DFT results

PBE0-D3(BJ)//ωB97X-D3(BJ) run on loss of neutral OH on electron ionization of gas-phase Se(OH) to leave Se⁺ and 2 free electrons (remark: not checked against measurements) finished: thermochemical reaction threshold ΔE(0 K) = 12.55 eV
HSE06-D3(BJ)//r2SCAN+rVV10 with a ωB97M-V cluster correction run on otherwise H-passivated Si(001)-2×1 surface, reaction GeCl4(g) → GeCl3* + Cl* (dissociative adsorption) at the two atoms of one dimer (bare Si and bare Si), 2.36 nm² slab cell (remark: not checked against measurements) finished: adsorption energy before reaction (negative if bound) = -0.55 eV, E(product) − E(separated reactants) = -3.48 eV
ωB97X-D3(BJ) run on gaseous GaCl2(OSiH3), name: dichloro(siloxo)gallium finished: q_Hirshfeld(Ga) = 0.61 e, per-atom Cl Hirshfeld charge = -0.18 e, Hirshfeld charge on the siloxo ligand = -0.26 e
HSE06 run on Si vacancy near the interface of SiO2 on the polar faces of 4H-SiC (model 4), in 4H-SiC, 3.8 Å from C-face SiO2/4H-SiC(000-1) interface 2, site coordinated by 4 C (remark: one site in one model; this method missed its lab check) finished: Fermi contact term of the C-13 hyperfine interaction on the highest-spin-density atom, charge state -3 = 118.0 MHz
HSE06 on r2SCAN+rVV10 geometries run on substitutional Y on the Hf site paired with one oxygen vacancy at the head-to-tail 90° (011) domain wall in Pca2₁ Hf0.5Zr0.5O2, a twin that exchanges b and c, by the operation (a,c,b), cations ordered in planes that alternate along a, charge +1, defect at (0, 0, 0) and (0.25, -0.25, -0.25) of the non-polar parent's cell, 3-fold O site, one defect per 75 Å² of wall, wall moving with oxygen staying in its cation tetrahedron (remark: not checked against measurements; the periodic cell distorts the wall's potential step; the wall slides freely from some places; only estimated from the clean wall's barrier; uncorrected for its images' field, which can attract the wall) finished: E_a for domain-wall motion past the defect (overall, easy direction) = 0.623 eV, overall migration barrier of the domain wall past the defect in the harder direction = 0.624 eV
harmonic transition-state theory on RPBE//rev-vdW-DF2 run on SiH2Br2* → SiHBr2* + H* on the Si/Ti-terminated C54-TiSi2(131) surface (lattice parameters a < b < c) (remark: the barrier may be too low, as DFT didn't follow the whole path; it probably has a faster way to split) finished: log10 of the site-normalized backward rate constant in s⁻¹ at unit coverages, 300 °C = 5.6, log10 of the reaction probability per incident gas molecule at 300 °C = -0.2
r2SCAN-D4//ωB97X-D3(BJ) run on the gas-phase ion-pair formation e⁻ + Sb(SiH3)2 → Sb(SiH3)⁻ + SiH3⁺ + e⁻ (remark: not checked against measurements) finished: thermochemical reaction threshold ΔE(0 K) = 8.94 eV
r2SCAN run on beta-Ga2O3 (space group C2/m), Hf(Ga)-H(i) complex, charge 0, at a 6-fold site of Ga, Cs symmetry, local vibrational mode: the highest of 3 finished: fractional contribution of the defect's hydrogen atom to the kinetic energy of the mode = 0.95, mode kinetic energy fraction on O at 2.14 Å from the defect H atom (higher value of 2 such neighbors) = 0.02, kinetic energy distribution (KED) fraction for the more weakly contributing of 2 O atoms located 2.14 Å from the defect H = 0.02
HSE06 run on monoclinic ZrO2, As(Zr), charge state -1 finished: d_NN(As–O) = 1.82 Å, As–O stretching force constant for the nearest O atom = 11.2 eV/Å², 2nd shortest As-O interatomic distance around As = 1.84 Å, As–O stretching force constant for the 2nd nearest O atom = 10.9 eV/Å², distance between As and its 3rd closest O neighbor = 1.87 Å, As–O stretching force constant for the 3rd nearest O atom = 9.7 eV/Å²
HSE06 on r2SCAN+rVV10 geometries run on layered hexagonal phase of AlN with a scandium cation fraction of 8.33%, constrained to stay flat, lattice-matched in plane to wurtzite (0001), biaxially strained by +3%, one SQS supercell (Al44Sc4N48) (remark: this method missed its lab check) finished: calculated VBM–CBM gap (counting any defect levels) = 3.96 eV
rev-vdW-DF2 run on TiO2(101) (anatase, clean surface), ordered monolayer of the amine C6H7N (R-NH2 → RNH2*, R = phenyl), 3.45 molecules per square nanometre, with 2 in the computational cell finished: average number of molecule–surface bonds = 1 per molecule, mean N_ads–Ti_surf bond length = 2.38 Å
r2SCAN+rVV10 run on amorphous HfO2 with 6.7 OH/nm², reaction toluidine → toluidine* (which only swaps a proton with the surface; toluidine = p-toluidine), lateral cell area: 1.19 nm² (remark: this method missed its lab check on barriers; one patch of a glass that a learned potential made; the step only swaps a proton, and leaves the molecule whole) finished: ΔE‡ (from the adsorbed state) = 1.19 eV, energy of the transition state with respect to the separated reactants = -0.36 eV
rev-vdW-DF2 run on AlHF2 adsorbed on the Al/Ir-terminated IrAl(110) surface (remark: this method missed its lab check; a bond is so stretched that an adsorbate may be little more than its pieces) finished: energy of adsorption (negative = exothermic) = -3.04 eV, formation energy relative to Al(s), HF(g) and H2(g) = -5.25 eV
optB88-vdW//rev-vdW-DF2 run on CH2CHCHC* dissociation to CHCHCHC* + H* at the (0001) surface of ruthenium (remark: the same calculation in rev-vdW-DF2 missed its lab check) finished: energy barrier for the surface reaction from the adsorbed initial state = 0.43 eV
ωB97M-V//ωB97X-D3(BJ) run on the gas-phase dissociation S2F2⁺ → SSF + F⁺, parent molecule: disulfur difluoride (remark: not checked against measurements) finished: energy change on dissociation at 0 K = 10.42 eV
r2SCAN run on interstitial Ru in amorphous Zn2SiO4, in the -1 charge state, mean over the most stable site of each cell (remark: this method missed its lab check; a learned potential made the glass; charge or spin leaves the guest in some cells) finished: shortest interatomic distance from Ru = 1.99 Å
transition-state theory on r2SCAN+rVV10 run on a-Si3N4 with 4.3 NH2/nm² and 4.3 NH/nm², reaction N-H* + WCl5 → N-WCl4* + HCl at a full inhibitor layer of acetic acid (bound by AcOH + NH2* → C2H3O2* + NH3; 4.3 per nm²), 1.16 nm² supercell, gas pressure 10 Pa (remark: not checked against measurements; its edge-sharing tetrahedra may be unusually reactive; one patch of a glass that a learned potential made; the slab has a lower form; with estimated vibrations) finished: log10(A / s⁻¹) for the reaction from the adsorbed state at 400 °C = 11.8, log10 of the forward rate constant from the adsorbed state (s⁻¹) at 400 °C = -0.7
PBEsol ΔSCF on HSE06 geometries run on a-SiO2 on a-InGaZnO4, In atom (bonded to 5 O at 2.09 to 2.20 Å; 0.9 Å into the amorphous InGaZnO4 from the interface) in a stack (remark: atoms' shifts narrowly missed their lab check; one small model of the interface) finished: In 3d core-electron binding energy shift (ΔCEBE), with the a-InGaZnO4 interior average set to zero = 0.85 eV, initial-state In 3d CLS (vs. a-InGaZnO4 interior average) = 0.72 eV, In 3d binding-energy shift due to final-state effects (reference: average line inside the amorphous InGaZnO4 film) = 0.13 eV
rev-vdW-DF2 run on CF2 on bare NiSi(010), Miller indices referred to the Pnma cell with b as the short axis, adsorbed as the whole molecule, 0.89 per square nanometre (remark: the thin slab distorts; the surface is metastable, as it has a lower form; at best metastable, as a reacted form is lower in r2SCAN+rVV10; a bond of the surface opens) finished: shortest interfacial C-Si bond, adsorbate C to substrate Si = 2.00 Å
a collision-limit estimate on ωB97M-V//PBE0-D3(BJ) run on gas-phase reaction [Al(NEtMe)3]2 → 2 Al(NEtMe)3 (remark: not checked against measurements) finished: log10 k_∞ (s⁻¹), upper bound, 200 °C = -1.1, log10 k_∞ (s⁻¹), upper bound, 300 °C = 3.0, log10 k_∞ (s⁻¹), upper bound, 400 °C = 5.8
DD-PBE0 run on one N atom replacing one O atom in a-InGaZnO4 cooled at a rate of 270 K ps⁻¹, O site originally coordinated by Ga (1.82 Å) and two In (2.14 and 2.32 Å) (remark: a learned potential made the glass; not checked against measurements, and a related check on crystals missed; one site in one model) finished: reaction energy E_r for occupying the vacant O site from ½N2 (charge state going from 0 to -1, electron chemical potential at the CBM, negative if downhill) = 0.03 eV, reaction energy E_r for occupying the vacant O site from ½N2 (charge state going from +2 to -1, electron chemical potential at the CBM, negative if downhill) = -0.68 eV
LAK on r2SCAN geometries run on a-In–Ga–Zn–O with cation ratio In:Ga:Zn = 10:1:1, O atom (bonded to 3 In; to 4 In without the defect; 3.34 Å from the defect) at interstitial H (charge -1; as H on metal; nearest metals In at 1.8 Å, In at 1.8 Å, In at 3.2 Å, In at 3.3 Å and In at 3.5 Å) (remark: such values missed their lab check; a learned potential made the glass; usually not the lowest form at this charge; includes a lasting rearrangement of the glass) finished: nuclear quadrupole coupling constant C_Q of ¹⁷O = 3.20 MHz
RPBE on r2SCAN geometries run on cubic HfN (space group Fm-3m), Pt(i) (remark: not checked against measurements; it pushes an atom of N off its site) finished: heat of solution of Pt from bulk platinum = 8.14 eV
LAK on r2SCAN geometries run on a-In–Ga–Zn–O with cation ratio In:Ga:Zn = 4:1:1, In atom (bonded to 5 O; to 4 O without the defect; 3.41 Å from the defect) at interstitial H (charge -1; as a hydroxyl; nearest metals Zn at 2.5 Å, In at 2.8 Å, In at 2.8 Å, Ga at 3.0 Å and Ga at 3.1 Å) (remark: such values missed their lab check, which had only other elements; a learned potential made the glass; it may ionize in a larger cell; metals trap two of the electrons, and in HSE06 such forms are almost never as stable as charge +1) finished: ¹¹⁵In NQCC (C_Q) = 244 MHz
scalar-relativistic CCSD(T) run on isolated neutral Ge–Zr diatomic system, lowest state found, impact parameter b = 0, vs. E_cm (remark: not checked against measurements) finished: r_min at 3000 eV = 0.4356 Å
RPBE//r2SCAN+rVV10 run on Al(111) surface carrying 1.2 adsorbed chlorine atoms per nm², with no termination before adsorption, reaction 1/2 Cl2(g) → Cl(surface), lateral cell area of 0.83 nm² (remark: r2SCAN+rVV10 missed its lab check) finished: mean differential reaction energy over the range from zero to this coverage = -1.87 eV
ωB97M-V//ωB97X-D3(BJ) run on gas-phase dissociation SnMe3(CF3) → SnMe2(CF3) + CH3 (remark: not checked against measurements) finished: 0 K bond dissociation energy = 3.01 eV
r2SCAN+rVV10 run on clean germanium (001) 2×1 surface under an equibiaxial in-plane strain of +1.5%, reaction BH3(g) → BH2* + H* (dissociative adsorption) at the two atoms of one dimer (bare Ge and bare Ge), 2.64 nm² slab cell finished: d(B–Ge) at the TS (bond formed) = 2.02 Å, d(H–Ge) at the TS (bond formed) = 1.58 Å, TS bond length of the B–H bond that is cleaved = 1.96 Å, lower bound on the TS imaginary frequency = 334 cm⁻¹
rev-vdW-DF2 run on MoO2Cl2 adsorbed on Mo(110) with an Si precoverage of 16.9 nm⁻², simulation cell of 1.12 nm² in the surface plane (remark: the surface itself rearranges; the layer rearranges into a higher form than its reference, and a lower one may exist; a ligand has nearly left the adsorbed molecule) finished: q_ads (Bader) = -1.69 e, Δφ on adsorption = 0.58 eV, top harmonic vibrational frequency of the adsorbed species = 964 cm⁻¹
LC-ωPBE-D3(BJ)/SMD//B3LYP-D4 run on aqueous cleavage of the Si-O bond of Si(C(CH3)3)(OH)2-OSiH3 (a cluster model of a low-k film or a silane's monolayer) by F⁻, explicit solvation by 3 further H2O, 1 mol dm⁻³ etchant, by an associative mechanism (remark: this method missed its lab check; the change with temperature is unreliable) finished: base-10 logarithm of the per-bond Eyring rate in s⁻¹ at 80 °C and an etchant concentration of 1 mol L⁻¹ = -3.3
B2GP-PLYP-D3(BJ)//ωB97X-D3(BJ) run on dissociation of RuO3F into RuO2F and O in the gas phase (remark: not checked against measurements) finished: 0 K bond dissociation energy = 3.04 eV
ωB97M-V/C-PCM//B3LYP-D4 run on the aqueous reaction SiH2F(SiH3) + H2O → SiH2F(OH) + SiH4, undissociated molecules at 1 mol/L in pure water, no explicit solvent (remark: checked against only a few measurements) finished: Gibbs free energy change for the reaction at 25 °C = -125.6 kJ mol⁻¹